Computed values

We ran ωB97X-D3(BJ) on the gas-phase reaction MoH2Cp2 + Si(NH2)4 → MoH2(NHSi(NH2)3)Cp + CpH (second reactant: a molecular model of an amino group; surface modeled: silicon nitride) and found that its internuclear separation of the reacting Mo–C bond in the first reactant is 2.22 Å, its Mayer bond order in reactant 1 of the Mo–C bond involved in the reaction is 2.41, its q_Hirshfeld(Mo) in the first reactant is 0.35 e, its H–N bond length (reacting bond, second reactant) is 1.01 Å and its Mayer bond order of the reacting H-N bond in the second reactant is 0.95.